Computed values

Q: What does r2SCAN meta-GGA give for ordered Mg0.75Cd0.25O in I4/mmm?
A: The formation energy per atom is -2.46 eV per atom.

Task: estimate the r2SCAN meta-GGA result for InTaO3 in C2/c (spin polarization neglected).
Answer: formation energy per atom -2.44 eV per atom

Task: estimate the r2SCAN meta-GGA result for CaPtTe in F-43m.
Answer: formation energy per atom -1.09 eV per atom

Q: What does r2SCAN meta-GGA give for Al3BN4 in I-42m?
A: The formation energy per atom is -1.35 eV per atom.

When Ta2O5 (β, orthorhombic) is measured, the formation enthalpy is -2047.3 kJ/mol.
Q: What does r2SCAN meta-GGA give for tantalum pentoxide in I4_1/amd?
A: The formation energy per atom is -3.09 eV per atom.

Task: estimate the r2SCAN meta-GGA result for Nb5Ge3B in I4/mcm.
Answer: formation energy per atom -0.32 eV per atom

Q: What does r2SCAN meta-GGA give for HfCo2Si2 in I4/mmm?
A: The formation energy per atom is -0.69 eV per atom.

In experiments on GaAsO4 (P3121), the formation enthalpy is -240.6 kcal/mol, or -1.739 eV/atom (298 K).
Q: What does r2SCAN meta-GGA give for gallium arsenate in Pna2_1?
A: The formation energy per atom is -1.62 eV per atom.